Computed values

r2SCAN predicts that ZrOsSi (Pnma, #62) has an elastic constant (C11) of 328 GPa, an elastic constant (C12) of 112 GPa, an elastic constant (C13) of 172 GPa, an elastic constant (C22) of 336 GPa, an elastic constant (C23) of 183 GPa and an elastic constant (C33) of 351 GPa.
r2SCAN gives Ba2SrMg9 (R-3m, #166) an elastic constant (C11) of 41.3 GPa, an elastic constant (C12) of 17.7 GPa, an elastic constant (C13) of 17.0 GPa, an elastic constant (C33) of 49.6 GPa, an elastic constant (C44) of 13.4 GPa and an elastic constant (C14) of -0.8 GPa.
r2SCAN+rVV10 gives VMo3Se8 (P-6m2) an elastic constant (C11) of 174 GPa, an elastic constant (C12) of 47.6 GPa, an elastic constant (C13) of 14.3 GPa and an elastic constant (C33) of 40.7 GPa.
r2SCAN+rVV10 gives SnH6C2OSF2 (P-1) an elastic constant (C45) of 0.2 GPa, an elastic constant (C46) of 1.4 GPa and an elastic constant (C56) of -1.5 GPa.